Calculated properties

| formula | symmetry | case | theory | remark | result |
|---|---|---|---|---|---|
| Ag2In2GaSn3 | No. 21 | - | HSEsol | doubtful: it relaxed to a cell whose proportions differ from the given one's by over 8% | theoretical band gap 0.00 eV |
| C7H7Cl2CuN7 | No. 2 | at 1.5 GPa | HSE06+D3(BJ) | - | net moment 0.04 μB per atom |